Calculated properties

At the r2SCAN meta-GGA level, Na$_{3}$AlAs$_{2}$ [Ibam, orthorhombic] shows an E$_{b}$ (hydrogenic donor) of 14.4 meV, a donor Bohr radius of 35.9 Å and a static dielectric constant for point-charge screening of 14.1.